Crystal & System & Theory & Remark & Average length of the stretching bonds [angstrom] \\
\hline
Q³ α-cristobalite SiO₂(101) surface (4.9 SiOH nm⁻²) & band of the Hf-O stretch of O bonded to Al and Hf (mixed with the Al-O stretch of O bonded to Al and Hf; one mode per cell) at the reacting site after the step Al-O-H* + HfCl4 → Al-O-HfCl3* + HCl (earlier: AlMe3 monomer binds at O-H and loses Me as CH4, then H2O replaces the grafted group's Me with OH, releasing CH4 (twice)), supercell cross-section 1.6 nm² & DFT (PBEsol) & the product may have lower forms & 1.874 \\
adsorbate-free (-111) face of monoclinic-phase HfO₂ & band of the symmetric Si-C stretch of CH3 bonded to Si (one mode per cell) at the reacting site after the step SiMe2(NMe2)2 → SiMe2(NMe2)* + NMe2*, supercell cross-section 1.3 nm² & DFT (PBEsol) & the product may have lower forms & 1.855 \\